{"compound": "KGdSeTe", "space_group": "R3m", "method": "MACE-MPA-0+D3(BJ) (machine-learned potential)", "elastic constant C44 [GPa]": 22.02}
{"compound": "InGaAl2O6", "space_group": "R3", "system": "-1.5% uniaxial strain along [11-20]", "method": "HSE06@PBE", "calculated smallest direct gap [eV]": 4.820}
{"compound": "CoCuAl2", "space_group": "P4/mmm", "method": "DFT-PBEsol", "elastic constant C13 [GPa]": 135.2, "elastic constant C33 [GPa]": 184.2, "elastic constant C44 [GPa]": 124.0, "Poisson's ratio (Hill average)": 0.288, "longitudinal speed of sound in a polycrystal [km/s]": 6.572, "transverse speed of sound in a polycrystal [km/s]": 3.587}
{"compound": "ScAlO3", "space_group": "C2/m", "system": "-2.25% biaxial strain in the (001) plane, other dimensions held", "method": "DFT-PBE", "calculated band gap [eV]": 4.08}
{"compound": "NaLaTa2O6", "space_group": "P4/mmm", "method": "DFT-PBEsol", "lattice constant a [Å]": 4.004, "lattice constant c [Å]": 7.970, "density [g/cm³]": 8.053, "mean distance to the nearest neighbour [Å]": 2.153, "shortest distance from Na to its first shell of neighbours [Å]": 2.832, "longest distance from Na to its first shell of neighbours [Å]": 2.905}
{"compound": "Sn3Si3C2Ge4", "space_group": "Pmm2", "method": "DFT-PBEsol", "energy of formation [eV per atom]": 0.39}
{"compound": "NaCl-type SnS", "method": "DFT-PBEsol", "energy of formation [eV per atom]": -0.46, "expt.": "SnS (Pnma): formation enthalpy -100 kJ/mol, or -0.5182 eV/atom (298 K)"}
{"compound": "AlAsNP", "space_group": "P3m1", "method": "rev-vdW-DF2", "calculated band gap [eV]": 0.61}